{"compound": "Fe₂AlSi", "space_group": "P4/mmm", "system": "-1.2% biaxial strain parallel to (100)", "method": "MS-B86bl", "calculated band gap [eV]": 0.00}
{"compound": "AgSbAsF12", "space_group": "P1", "method": "rVV10", "volume [Å³/atom]": 14.0}
{"compound": "NaLiSc₂Te₄", "space_group": "I4̄", "method": "mBEEF", "mean electron mass [m_e]": 1.63}
{"compound": "Mg₃TiAg₄", "space_group": "P4/mmm", "system": "lattice parameters set to Mg₃ScAg₄ values", "method": "PBEsol+DMFT", "calculated band gap [eV]": 0.00}